harmonic transition-state theory on r²SCAN+rVV10//rev-vdW-DF2 gives the reaction MoO2(acac)2* → MoO2(CH3C(O)CC(CH3)O)(acac)* + H* on Mo(110) precovered with 11.4 Si per nm² (1.75 nm² cell, acac: acetylacetonate) (remark: the same calculation in rev-vdW-DF2 missed its lab check on clean surfaces' barriers; the barrier may be too high, as the path starts above the reactants' lowest state; may be too fast, as any rise to the separated fragments isn't counted) a log10 of the forward rate coefficient in s⁻¹ at 200 °C of -9.2, a log10 of the forward rate coefficient in s⁻¹ at 300 °C of -6.1, a log10 of the forward rate coefficient in s⁻¹ at 400 °C of -4.0 and a log10 of the reactive sticking coefficient at 300 °C of 0.0.

harmonic transition-state theory on optB88-vdW//rev-vdW-DF2 predicts that CH3C(C)CHC(C)CH2* → CH3C(C)CHC(C)CH* + H* on Ru(0001) (remark: the same calculation in rev-vdW-DF2 missed its lab check on barriers) has a log10 of the forward rate coefficient in s⁻¹ at 200 °C of 6.0, a log10 of the forward rate coefficient in s⁻¹ at 300 °C of 7.3, a log10 of the forward rate coefficient in s⁻¹ at 400 °C of 8.2 and a log10 of the reverse rate coefficient in s⁻¹ per surface site at 300 °C, for unit coverages of the reacting species of 8.7.